TiCo5 (space group F-43m) was studied in r²SCAN (remark: doubtful), where its net magnetic moment μ equals 1.2 μ_B/atom. AgNiI4 (space group C2) (shear strain of +3% between the [010] and [100] directions) was studied in PBEsol, where its net magnetic moment μ equals 0.0 μ_B/atom. Within r²SCAN, Ir3Co4 (space group Immm) (under an applied pressure of 9 GPa) is found to have a net magnetic moment μ of 1.3 μ_B/atom. PbRhF6 (space group R-3m) was studied in LDA+U (remark: doubtful: the smearing may have much effect on the result), where its net magnetic moment μ equals 0.1 μ_B/atom. Within r2SCAN+rVV10, C6H18Cr2N12 (space group R-3) (uniaxially strained by +1.6% along [1-100]) is found to have a net magnetic moment μ of 0.2 μ_B/atom. TlCdCrF6 (space group P312) was studied in rMS-RPBEl, where its net magnetic moment μ equals 0.3 μ_B/atom. Ti2MnF9 (space group P-3m1) was studied in LDA, where its net magnetic moment μ equals 0.5 μ_B/atom. NbCrPt6 (space group P-6m2) was studied in r²SCAN (remark: doubtful: two programs disagree under PBEsol), where its net magnetic moment μ equals 0.4 μ_B/atom.